formula & case & method & lattice constant (fixed at the lone layer's) [Å] \\
\hline
4-monolayer-thick WSe$_2$ film stacked AbA/BcB/CbC/BcB from bottom to top & registry given bottom first, anions in caps & r²SCAN+rVV10 & 3.303 \\